Computed values

Calculations on NaP3 (C2221) with r²SCAN yield a net magnetic moment μ of 0.00 μB per atom.
With r²SCAN, we obtain for MgZnCl4 (P21/c) a net magnetic moment μ of 0.00 μB per atom.
Calculations on PbTiO3 (R-3c) with r²SCAN yield a net magnetic moment μ of 0.00 μB per atom.
Calculations on La<sub>4</sub>Zn<sub>2</sub>O (#139) with r²SCAN yield a net magnetic moment μ of 0.00 μB per atom.
With r2SCAN+U, we obtain for AlCr<sub>6</sub>Rh<sub>3</sub>O<sub>24</sub> (#146) a net magnetic moment μ of 0.00 μB per atom.
With HSE06, we obtain for SiS<sub>2</sub> (#33) a net magnetic moment μ of 0.00 μB per atom.
With r2SCAN+rVV10, we obtain for CaSc<sub>3</sub>Ge<sub>4</sub>Te<sub>4</sub> (#99) a net magnetic moment μ of 0.00 μB per atom.
Calculations on wurtzite BeSe (P63mc) with r2SCAN+rVV10 yield a net magnetic moment μ of 0.00 μB per atom.
With r²SCAN, we obtain for Ba4Zr3TeO12 (Im-3m) a net magnetic moment μ of 0.00 μB per atom.
With r²SCAN, we obtain for YMoN<sub>2</sub> (#62) a net magnetic moment μ of 0.00 μB per atom.
Calculations on Ni<sub>3</sub>GaAlGe (#187) with GGA-PBEsol yield a net magnetic moment μ of 0.00 μB per atom.
Calculations on ScMo<sub>3</sub>B<sub>8</sub> (#191) with r²SCAN yield a net magnetic moment μ of 0.00 μB per atom.